Crystal; Space group; Theory; Excess enthalpy over a mechanical mixture of Pmm2 Pb₂MgGeS₄ and Pmm2 Pb₂MgGeSe₄ [meV atom⁻¹]
Pb₂MgGeSe₃S; Pmm2; PET-OMat-S (machine-learned potential); 7.462